Computed values

[r2SCAN+D3(BJ)] Al4As3P [P-43m], Pb substituting for Al, 1 in 16: net spin moment of the cell = 0.928 μB, largest spin moment on one atom = 0.101 μB
[SCAN] GaAl4P3As2 [Cm], neutral As interstitial, 30-atom cell (remark: doubtful): net spin moment of the cell = 0.998 μB, largest spin moment on one atom = 0.151 μB
[vdW-DF2] normal spinel Mg2TiO4 [Fd-3m], Cl substituting for O, 12.5% Cl: net spin moment of the cell = 1 μB, largest spin moment on one atom = 0.546 μB
[DFT (PBEsol)] Zn2SSe [R3m, No. 160], neutral Zn vacancy (VZn) (next to 3 S and 1 Se), 28-atom simulation cell (remark: doubtful): net spin moment of the cell = 0.198 μB, largest spin moment on one atom = 0.027 μB
[rev-vdW-DF2] W3MoSe6Te2 [P3m1, No. 156], Se-site P (PSe) (site 1 of 6), 5.56% P doping (remark: doubtful): net spin moment of the cell = 0.437 μB, largest spin moment on one atom = 0.061 μB
[DFT (LDA)] SnGe2Si3N8 [C2, No. 5], neutral Si vacancy (VSi) (site 2 of 2), 28-atom simulation cell: net spin moment of the cell = 3.999 μB, largest spin moment on one atom = 0.297 μB
[r2SCAN+rVV10] MgCdSnSiO6 [R3, No. 146], neutral Cd-on-Sn antisite (CdSn), 70-atom simulation cell: net spin moment of the cell = 2 μB, largest spin moment on one atom = 0.245 μB
[hybrid DFT (HSE06)] Mg3ZnO4 [Pm-3m, No. 221], neutral Zn vacancy (VZn), 32-atom simulation cell (remark: doubtful): net spin moment of the cell = 1.995 μB
[TPSS] MoS2, Mo-site Re (ReMo) in a sheet, 14.3% Re doping (remark: doubtful: the moment doesn't fit the electron count, so bands are partly filled on this k-mesh): net spin moment of the cell = 0.556 μB, largest spin moment on one atom = 0.206 μB
[DFT (PBE)] LaCuOTe [P4/nmm, No. 129], Cu-site Mg (MgCu), 12.5% Mg doping (remark: doubtful: the moment doesn't fit the electron count, so bands are partly filled on this k-mesh): net spin moment of the cell = 0.731 μB, largest spin moment on one atom = 0.028 μB
[DFT (PBE)] BN, N-site O (ON) in a sheet, site fraction 1/16: net spin moment of the cell = 1 μB, largest spin moment on one atom = 0.070 μB
[PBEsol+D3] InGa3S4 [P3m1], Cl substituting for S (site 1 of 4), 1 in 16 (remark: doubtful: the moment doesn't fit the electron count, so bands are partly filled on this k-mesh): net spin moment of the cell = 0.556 μB, largest spin moment on one atom = 0.046 μB
[DFT (PBE)] Si2GeN4 [P1, No. 1], Ge-site Sb (SbGe) (site 2 of 4), site fraction 1/4: net spin moment of the cell = 1 μB, largest spin moment on one atom = 0.215 μB
[optB88-vdW] InGa3Al2N6 [Cm, No. 8], Al-site Mn (MnAl) (site 1 of 2), 25% Mn doping: net spin moment of the cell = 4 μB, largest spin moment on one atom = 3.588 μB
[DFT (r2SCAN)] B2PN [P-4m2, No. 115], N-site O (ON), site fraction 1/8 (remark: doubtful): net spin moment of the cell = 0.260 μB, largest spin moment on one atom = 0.043 μB
[DFT (r2SCAN)] LaYGeO5 [Pc, No. 7], neutral Ge vacancy (VGe) (site 1 of 2), 32-atom simulation cell: net spin moment of the cell = 2 μB, largest spin moment on one atom = 0.705 μB
[DFT (r2SCAN)] YScAlN3 [P3m1, No. 156], N-site C (CN) (next to 3 Al and 3 Sc), site fraction 1/12: net spin moment of the cell = 1 μB, largest spin moment on one atom = 0.317 μB
[DFT (r2SCAN)] cubic perovskite RbMgF3 [Pm-3m], neutral Rb vacancy, 40-atom cell: net spin moment of the cell = 1 μB, largest spin moment on one atom = 0.046 μB
[DFT (r2SCAN)] Al2AsSb [R3m, No. 160], neutral Al vacancy (VAl) (next to 1 As and 3 Sb), 28-atom simulation cell (remark: doubtful): net spin moment of the cell = 1.073 μB
[DFT (PBEsol)] Si6CN7 [Pm, No. 6], short dopant–dopant distance: net spin moment of the cell = 2 μB, largest spin moment on one atom = 0.379 μB, interaction energy of the pair (negative for attraction) = -0.063 eV
[DFT (PBEsol)] willemite-II Si3N4 [I-43d], Ga substituting for Si, 1 in 12: net spin moment of the cell = 1 μB, largest spin moment on one atom = 0.037 μB
[RPBE] CuAu-ordered InAlAs2, neutral As vacancy (VAs), 32-atom simulation cell (remark: doubtful: the moment doesn't fit the electron count, so bands are partly filled on this k-mesh): net spin moment of the cell = 0.588 μB, largest spin moment on one atom = 0.145 μB
[rSCAN] NaLiO [P63/mmc], neutral Li vacancy, 24-atom cell (remark: doubtful: the moment doesn't fit the electron count, so bands are partly filled on this k-mesh): net spin moment of the cell = 0.895 μB, largest spin moment on one atom = 0.260 μB
[PBE+D3(BJ)] W4SSe7 [P3m1, No. 156], neutral W vacancy (VW) (site 2 of 4), 36-atom simulation cell (remark: doubtful): net spin moment of the cell = 0.374 μB, largest spin moment on one atom = 0.045 μB